DFT results

crystal & space group & system & method & remark & Hf-177 isotropic HFCC [MHz] & dipolar ¹⁷⁷Hf hyperfine coupling constant T (A∥ = a$_{iso}$ + 2T) [MHz] \\
\hline
monoclinic HfO$_2$ & P2$_1$/c & zirconium atom occupying a hafnium lattice site complexed with a tungsten atom occupying a hafnium lattice site (ZrHf–WHf), charge 0, spin 1, about C1 symmetry, nucleus: Hf with 7 O at 2.04 to 2.24 Å, 3.4 Å from the atom with the most spin & r2SCAN on HSE06 geometries & hardly checked against measurements for such a metal; the isotropic part lacks core polarization & 6.02 & 0.20 \\